- C dangling-bond centre (C adatom over second-layer C, three Si neighbours) near the nitrided-SiO₂ interface of polar-face 4H-SiC, 0.5 Å into the amorphous SiO2 from interface 1, the Si face, (0001), of 4H-SiC against nitrided SiO2, total charge 0, reaction: C-H → bare C + H in a nearby bond: DFT-HSE06 (remark: one path at one site in one model; this method missed its lab check) reaction energy 4.96 eV
- threefold-coordinated Si with two O and one Si neighbours and an unpaired dangling bond, near the SiO₂/Si(110) interface, 1.4 Å into the amorphous SiO2 from interface 1, total charge 0, reaction: Si-H + NH3 → Si-NH2 + H2: DFT-r2SCAN (remark: one path at one site in one model; an end point may not be fully relaxed; the path dips below its start; not checked against measurements) reaction energy -1.24 eV